First-principles data

## clean Ru(0001), reaction Ru(dmbd)(CO)3 → C9H9O3Ru* + H* (by C-H scission; Ru(dmbd)(CO)3 = tricarbonyl(2,3-dimethylbutadiene)ruthenium) at a full inhibitor layer of trimethoxy(propyl)silane (bound by Si(nPr)(OMe)3 → SiC6H15O3* + ½ H2; 1.9 per nm²), 1.57 nm² periodic slab, gas held at 10 Pa
transition-state theory on r²SCAN+rVV10 results
remark: not checked against measurements; an unconfirmed saddle; assumes that the H is carried off; the inhibitors move aside, over an unknown barrier; with estimated vibrations
log10 of the net turnover frequency in s⁻¹ at 150 °C, neglecting competing reactions: -13.8
log10 of the net turnover frequency in s⁻¹ at 250 °C, neglecting competing reactions: -11.7
log10 of the net turnover frequency in s⁻¹ at 350 °C, neglecting competing reactions: -10.2

## amorphous phase of InGaZnO4 (3 K/ps quench), H atom (neighbours Zn at 1.53 Å (which has 4 O); nearest O at 2.62 and 2.73 Å) at an O vacancy holding two H (charge 0; as two H on metals; the missing O was bonded to 2 In and 1 Ga; nearest metals Ga at 1.9 Å, In at 2.0 Å, In at 2.5 Å, Zn at 3.1 Å and Ga at 3.4 Å)
HSE06 on r²SCAN geometries results
remark: such values missed their lab check, which had only other elements; a learned potential made the glass
²H quadrupole coupling constant C_Q: 0.077 MHz
η_Q: 0.06

## gas-phase dissociation nBu → C2H5 + C2H4, parent molecule: butyl radical
CCSD(T)//ωB97X-D3(BJ) results
remark: not checked against measurements
bond cleavage energy at 0 K: 0.91 eV

## aqueous [WO(H2PO4)2(OH)2(H2O)], distorted octahedral, singlet, ligand bound by 2 phosphoryl O, protonated at phosphoryl O ×4; ligand, in any protonation state: phosphate
ωB97M-V/SMD//B3LYP-D4 with no outer waters results
net atomic charge of tungsten from intrinsic atomic orbitals: 2.15 e
average IAO charge per H2PO4 ligand: -0.56 e
net IAO charge on the coordinated water molecule: 0.15 e
average IAO charge per hydroxide ligand: -0.31 e
q_IAO(O_oxo): -0.55 e
maximum hydrogen IAO charge: 0.448 e

## gaseous GaCl3(py), name: trichloro(pyridine)gallium
ωB97M-V//ωB97X-D3(BJ) results
ΔE for cation relaxation from the neutral equilibrium structure: -0.94 eV
negative-ion energy change on relaxing from the neutral's geometry: -0.40 eV

## Pca2_1 HfO2:(La,Sc) with 3.12% La and 3.12% Sc on the cation sublattice and 1.56% charge-compensating V_O on the O sublattice, fully relaxed, single Hf30LaScO63 SQS
hybrid DFT (HSE06) results
remark: not checked against measurements
Hill average of the bulk modulus, K_H: 208 GPa
isotropic aggregate shear modulus, (G_V + G_R)/2: 110 GPa

## fifth transition state in the aqueous cleavage of the Si-O bond of Si(NH2)3-OSiH3 (a cluster model of silicon oxynitride) by HF with H3O⁺, 3 further explicit waters, etchant at 1 mol/L, its parts already together, associative path; at this point: H transfer
ωB97M-V/SMD//B3LYP-D4 results
Si(central)–O(leaving) Wiberg index: 0.46
partial charge on the central Si from IAO population analysis: 1.80 e
IAO atomic charge on the departing O atom: -0.91 e

## clean Cu(111), ordered monolayer of the sulfonic acid C4H10O3S (R-SO3H → RSO3* + ½ H2, R = butyl)
rev-vdW-DF2 results
remark: not checked against measurements; a small difference, which magnifies errors
differential reaction energy per molecule from 3.64 to 4.55 molecules/nm² (negative = favorable): -1.6 eV
differential reaction energy per molecule from 4.55 to 5.21 molecules/nm² (negative = favorable): -0.6 eV

## Al1 N1, Ge_N defect, μ_tot(q = +2) = 3 μB, μ_tot(q = +1) = 2 μB
hybrid DFT (HSE06) results
ε(2+/1+) − E_v: 1.78 eV
E_c − ε(2+/1+): 3.82 eV

## Si, Va_Si–Va_Si, charge +1, spin 1/2, about C2h symmetry, nucleus: Si with 4 Si at 2.36 Å, 5.88 Å from the atom with the most spin, mean of 2 alike
r²SCAN on HSE06 geometries results
remark: the ground state is unsure; not the lowest state that a search found; the isotropic part lacks core polarization
²⁹Si Fermi contact term: -10.5 MHz
axial component b of the ²⁹Si hyperfine tensor (A∥ = a + 2b): -1.04 MHz

## amorphous SiO2 surface bearing 4.1 OH groups per nm², reaction Mo(CO)6 → Mo(CO)5* + CO at a full inhibitor layer of butyltrihydroxysilane (bound by Si(nBu)(OH)3 + H* → SiC4H11O2* + H2O; 2.8 per nm²), less one molecule per cell,, 1.45 nm² periodic slab, gas held at 10 Pa
transition-state theory on optB88-vdW//r²SCAN+rVV10 results
remark: not checked against measurements; an unconfirmed saddle; one patch of a glass that a learned potential made; the slab has a lower form; with estimated vibrations
log10 of the rate constant from the adsorbed state in s⁻¹ at 250 °C: -0.6

## O vacancy in the near-interface region of SiO2 on strained Si0.5Ge0.5(001) (matched to Si), 2-coordinated site (all Si) in amorphous SiO2, 0.7 Å away from interface 2
hybrid DFT (HSE06) results
remark: one site in one model; one charge is only metastable; this method missed its lab check
(+2/0) charge transition level above the VBM of amorphous SiO2: 3.40 eV
energy from the +2/0 transition level up to the amorphous SiO2 CBM: 4.07 eV
energy of the +1/0 transition level relative to the valence-band edge of Si0.5Ge0.5: -2.01 eV
(+1/0) charge transition level below the CBM of Si0.5Ge0.5: 2.75 eV
(+1/0) charge transition level above the VBM of amorphous SiO2: 2.62 eV
energy from the +1/0 transition level up to the amorphous SiO2 CBM: 4.86 eV

## zinc–mercury neutral-atom pair in isolation, most stable electronic state found within the spin-unrestricted approach
scalar-relativistic r²SCAN results
net number of unpaired electrons at 1.4 Å: 0.00
net number of unpaired electrons at 1.5 Å: 0.00
net number of unpaired electrons at 1.6 Å: 0.00
net number of unpaired electrons at 1.8 Å: 0.00
net number of unpaired electrons at 2 Å: 0.00
net number of unpaired electrons at 2.2 Å: 0.00

## germanium–gold neutral-atom pair in isolation, lowest electronic state found, head-on collision, vs. center-of-mass energy
scalar-relativistic LDA results
remark: not checked against measurements
minimum internuclear distance at a collision energy of 1000 eV: 0.677 Å
minimum internuclear distance at a collision energy of 3000 eV: 0.501 Å

## layered-hexagonal ZnO with zero layer buckling imposed, epitaxially strained to the (0001) plane of the wurtzite phase at 0% biaxial strain
r²SCAN+rVV10 results
remark: not checked against measurements
ΔE vs. wurtzite film: 251.5 meV per formula unit

## H-transfer step from adsorbed CNHC to the Ni(111) surface, CNHC* → CNC* + H*
harmonic transition-state theory on r²SCAN+rVV10//rev-vdW-DF2 results
remark: the same calculation in rev-vdW-DF2 missed its lab check on barriers
log10 of the forward rate coefficient in s⁻¹ at 200 °C: 0.7
log10 of the forward rate coefficient in s⁻¹ at 300 °C: 2.9
log10 of the forward rate coefficient in s⁻¹ at 400 °C: 4.4
log10 k_b (s⁻¹ per site, unit coverages) at 300 °C: -0.2